First-principles data

Within DD-r2SCAN, the gallium–vacancy complex (Ga_Si–V_Si) in zinc-blende GeSi (an ordered alloy, net spin 0 μB at charge -1 and 1 μB at charge -2) (remark: the same atoms are lower as another defect; the spin is unsure; the pair isn't bound at some charges; such values missed their lab check) is found to have a vertical emission energy for radiative electron capture at charge state -1 of 0.35 eV, a vertical defect-to-conduction-band transition energy, initial charge -2 of 0.54 eV, a vertical emission energy for recombination of a valence band hole with the defect in charge state -2 of 0.56 eV and a vertical photoionization energy for hole emission from charge state -1 of 0.75 eV.

Within r²SCAN, a nickel atom occupying a hafnium lattice site in monoclinic hafnium(IV) oxide (net spin 1 μB at charge -1 and 2 μB at charge -2) (remark: the spin is unsure; such energies were too low in their lab check) is found to have a vertical emission energy for radiative electron capture at charge state -1 of 2.30 eV and a vertical defect-to-conduction-band transition energy, initial charge -2 of 4.30 eV.

Within HSE, a tellurium atom occupying an oxygen lattice site in monoclinic zirconium(IV) oxide [P21/c] (on the O site with 4 Zr neighbours at a mean 2.21 Å, net spin 1 μB at charge +5 and 0 μB at charge +4, in a metastable form at charge +4) (remark: it has rearranged away from the named sites; one charge is never the lowest (negative U); an unsure charge correction; such energies were too low in their lab check) is found to have a vertical emission energy for radiative electron capture at charge state +5 of 3.05 eV and a vertical defect-to-conduction-band transition energy, initial charge +4 of 4.85 eV.

Interstitial Ir in α-quartz SiO2 [P3221] (net spin 1 μB at charge 0 and 0 μB at charge -1) was studied in r²SCAN (remark: such energies were too low in their lab check), where its vertical emission energy for radiative electron capture at charge state 0 equals 0.98 eV, its vertical defect-to-conduction-band transition energy, initial charge -1 equals 3.54 eV, its vertical emission energy for recombination of a valence band hole with the defect in charge state -1 equals 3.07 eV and its vertical photoionization energy for hole emission from charge state 0 equals 5.62 eV.